1. Zr3Al2(100) surface (P42/mnm), 3.8 Å film: vdW-DF2 density of electronic states g(E) within roughly 0.2 eV on either side of the Fermi level 1.545 states/eV per atom
2. CaRuP (P4/nmm): AM05 density of electronic states g(E) within roughly 0.2 eV on either side of the Fermi level 0.651 states/eV per atom
3. Fe2Pt2Ni3(100) surface (C2/m), 12.2 Å film: r2SCAN density of electronic states g(E) within roughly 0.2 eV on either side of the Fermi level 0.805 states/eV per atom, spin polarization near the Fermi level -62.75 %, max. atomic spin moment m_s 3.278 μB
4. Pu2Ni2Sn(100) surface (P4/mbm), 7.0 Å film: optPBE-vdW (remark: not the ground state) density of electronic states g(E) within roughly 0.2 eV on either side of the Fermi level 2.849 states/eV per atom, spin polarization near the Fermi level 85.53 %, max. atomic spin moment m_s 5.358 μB
5. Ta4AlGe (I422): rev-vdW-DF2 density of electronic states g(E) within roughly 0.2 eV on either side of the Fermi level 0.607 states/eV per atom
6. NbV4Mn5 (P4/mmm), (101) surface, 5.6 Å film: r²SCAN+rVV10 density of electronic states g(E) within roughly 0.2 eV on either side of the Fermi level 0.841 states/eV per atom
7. Sc5RhGa4(110) surface (P4/mmm), 9.3 Å film: PBEsol density of electronic states g(E) within roughly 0.2 eV on either side of the Fermi level 0.725 states/eV per atom
8. TaNb2C2(11-20) surface (R-3m), 6.3 Å film: HSEsol+SOC density of electronic states g(E) within roughly 0.2 eV on either side of the Fermi level 0.468 states/eV per atom
9. RuPt(10-11) surface (R-3m), 9.3 Å film: r²SCAN+SOC density of electronic states g(E) within roughly 0.2 eV on either side of the Fermi level 1.065 states/eV per atom
10. CaMgSc2Zn4(10-10) surface (R-3m), 6.8 Å film: HSE06 density of electronic states g(E) within roughly 0.2 eV on either side of the Fermi level 0.523 states/eV per atom
11. W5Ir4Ni (P4/mmm): SOGGA density of electronic states g(E) within roughly 0.2 eV on either side of the Fermi level 0.564 states/eV per atom
12. La2Pd2Au3 (C2/m): r2SCAN density of electronic states g(E) within roughly 0.2 eV on either side of the Fermi level 0.415 states/eV per atom
13. SrMn2C2(100) surface (I4/mmm), 5.3 Å film: PBEsol density of electronic states g(E) within roughly 0.2 eV on either side of the Fermi level 0.670 states/eV per atom, spin polarization near the Fermi level -46.82 %, max. atomic spin moment m_s 1.691 μB
14. MgLa2Zn(110) surface (Fm-3m), 13.4 Å film: SCAN+rVV10 density of electronic states g(E) within roughly 0.2 eV on either side of the Fermi level 0.946 states/eV per atom
15. L12 Pt3Ag(311) surface, 4.8 Å film: HSE06 density of electronic states g(E) within roughly 0.2 eV on either side of the Fermi level 0.518 states/eV per atom
16. paramontroseite vanadium(IV) oxide(100) surface, 18.5 Å film: HSE06 density of electronic states g(E) within roughly 0.2 eV on either side of the Fermi level 0.060 states/eV per atom, spin polarization near the Fermi level 100 %, max. atomic spin moment m_s 0.932 μB
17. Ag2GaAl6(100) surface (C2/m), 4.2 Å film: WC (remark: doubtful) density of electronic states g(E) within roughly 0.2 eV on either side of the Fermi level 0.577 states/eV per atom
18. ScHf4Rh5(101) surface (P4/mmm), 12.6 Å film: HSE12s density of electronic states g(E) within roughly 0.2 eV on either side of the Fermi level 0.567 states/eV per atom
19. Pd8AuSn2 (Immm), (001) surface, 17.9 Å film: SG4 density of electronic states g(E) within roughly 0.2 eV on either side of the Fermi level 0.489 states/eV per atom
20. YbAu3 (Pmmn): MS-PBEl (remark: doubtful) density of electronic states g(E) within roughly 0.2 eV on either side of the Fermi level 0.335 states/eV per atom
21. Ru4CoAl5 (P4/mmm): HSE12 density of electronic states g(E) within roughly 0.2 eV on either side of the Fermi level 0.414 states/eV per atom
22. Pt3CuAl6(11-20) surface (P3m1), 4.2 Å film: optB88-vdW (remark: doubtful) density of electronic states g(E) within roughly 0.2 eV on either side of the Fermi level 0.430 states/eV per atom
23. PdZrAs2 (P4/nmm), (100) surface, 5.8 Å film: r2SCAN (remark: doubtful) density of electronic states g(E) within roughly 0.2 eV on either side of the Fermi level 0.588 states/eV per atom
24. USb (Pm-3m), (110) surface, 15.6 Å film: rVV10 density of electronic states g(E) within roughly 0.2 eV on either side of the Fermi level 1.589 states/eV per atom, spin polarization near the Fermi level 83.10 %, max. atomic spin moment m_s 2.626 μB
25. Pd2AgSb(110) surface (Fm-3m), 6.8 Å film: HSE06 (remark: doubtful) density of electronic states g(E) within roughly 0.2 eV on either side of the Fermi level 0.339 states/eV per atom
26. CaCo2Si2 (I4/mmm): PBEsol density of electronic states g(E) within roughly 0.2 eV on either side of the Fermi level 0.421 states/eV per atom
27. Ta4Ir (I4/m): PBEsol density of electronic states g(E) within roughly 0.2 eV on either side of the Fermi level 0.590 states/eV per atom
28. ThPtIn (P-62m): HSE03 density of electronic states g(E) within roughly 0.2 eV on either side of the Fermi level 0.359 states/eV per atom
29. Co2GaGe2 (P-3m1), (0001) surface, 18.9 Å film: HSE06 density of electronic states g(E) within roughly 0.2 eV on either side of the Fermi level 0.231 states/eV per atom
30. V3Ru3Ga2(11-20) surface (R3m), 6.3 Å film: PBEsol density of electronic states g(E) within roughly 0.2 eV on either side of the Fermi level 0.934 states/eV per atom
31. TiRu6Al5(010) surface (Cmmm), 12.7 Å film: HISS density of electronic states g(E) within roughly 0.2 eV on either side of the Fermi level 0.404 states/eV per atom
32. In5As3Sb2 (C2/m): HSE06 density of electronic states g(E) within roughly 0.2 eV on either side of the Fermi level 0.476 states/eV per atom